Computed values

With r2SCAN, we obtain for the (110) facet of full-Heusler TiRu2Ge (6.4-Å-thick slab) a surface energy of 2.42 J/m2.
With MACE-MPA-0 (machine-learned potential), we obtain for the (100) facet of YBiSe [P4/nmm] (4.2-Å-thick slab) a surface energy of 0.22 J/m2.
With r2SCAN, we obtain for the (101) facet of MgSc4Al5 [P4/mmm] (6.2-Å-thick slab) a surface energy of 1.43 J/m2.
Calculations on the (100) facet of ordered ZnS0.2Se0.4Te0.4 [I-4m2] (8.2-Å-thick slab) with LDA (remark: doubtful: it includes the strain energy of another functional's geometry) yield a surface energy of 0.52 J/m2.
Calculations on the (110) surface of CsRb4Br5 [I4/mmm] (10.4 Å film) with r2SCAN+SOC (remark: doubtful: it includes the strain energy of another functional's geometry) yield a surface energy of 0.11 J/m2.
With AM05, we obtain for the (10-11) facet of Ag3Te [P63/mmc] (10.6-Å-thick slab) (remark: doubtful: it includes the strain energy of another functional's geometry) a surface energy of 0.35 J/m2.
With PBEsol, we obtain for the (101) facet of Ti3Sb [I4/mcm] (9.3-Å-thick slab) a surface energy of 1.66 J/m2.
With HSE06, we obtain for the (11-20) facet of AgMnSe2 [R3m] (3.7-Å-thick slab) (remark: not the ground state; doubtful: it includes the strain energy of another functional's geometry) a surface energy of 0.18 J/m2.
With rev-vdW-DF2, we obtain for the (110) facet of NbMoGe4 [C2/m] (9.3-Å-thick slab) (remark: doubtful: it includes the strain energy of another functional's geometry) a surface energy of 1.85 J/m2.
With MS-PBEl, we obtain for the (101) facet of Sr2CaAu2 [P4/mbm] (11.8-Å-thick slab) (remark: doubtful: it includes the strain energy of another functional's geometry) a surface energy of 0.64 J/m2.
With HISS+SOC, we obtain for the (010) facet of Al3B2P4As [Cm] (3.6-Å-thick slab) (remark: doubtful: it includes the strain energy of another functional's geometry) a surface energy of 0.74 J/m2.
With MS-PBEl, we obtain for the (110) facet of MgNbPt2 [P4/mmm] (4.0-Å-thick slab) (remark: doubtful: it includes the strain energy of another functional's geometry) a surface energy of 2.00 J/m2.
With MACE-MPA-0 (machine-learned potential), we obtain for the (11-20) facet of Sr2Ca4La [P3m1] (5.8-Å-thick slab) a surface energy of 0.41 J/m2.
Calculations on the (100) surface of ZrIn2Al [I4/mmm] (10.3 Å film) with HSE06 (remark: doubtful: it includes the strain energy of another functional's geometry) yield a surface energy of 1.42 J/m2.
With PBEsol, we obtain for the (100) facet of Cs2AgAuCl2Br4 [I4/mmm] (11.3-Å-thick slab) a surface energy of 0.14 J/m2.
Calculations on the (010) facet of CaPb4S5 [Immm] (8.8-Å-thick slab) with SG4 yield a surface energy of 0.31 J/m2.
Calculations on the (100) facet of HfNb2IrO8 [Cmmm] (10.2-Å-thick slab) with HSEsol (remark: doubtful: it includes the strain energy of another functional's geometry) yield a surface energy of 1.96 J/m2.
Calculations on the (11-20) surface of BaAuSn [P63/mmc] (7.0 Å film) with r2SCAN+SOC yield a surface energy of 0.71 J/m2.
Calculations on the (100) facet of In4GaNAs4 [I-4] (13.6-Å-thick slab) with LDA (remark: doubtful: it includes the strain energy of another functional's geometry) yield a surface energy of 1.01 J/m2.
Calculations on the (010) facet of CdGa4Bi4S [R3m] (6.6-Å-thick slab) with r2SCAN yield a surface energy of 0.38 J/m2.
Calculations on the (001) facet of Ba2NiN2 [I4/mmm] (12.6-Å-thick slab) with r2SCAN+rVV10 yield a surface energy of 0.69 J/m2.
With r2SCAN, we obtain for the (110) facet of AuBi [Fm-3m] (18.6-Å-thick slab) a surface energy of 0.55 J/m2.
Calculations on the (100) facet of CaRhSi [P4/nmm] (10.2-Å-thick slab) with HISS (remark: doubtful: it includes the strain energy of another functional's geometry) yield a surface energy of 1.22 J/m2.
Calculations on the (0001) facet of Pt2ZnGe2 [P-3m1] (10.3-Å-thick slab) with PET-OMAD-S (machine-learned potential) yield a surface energy of 0.72 J/m2.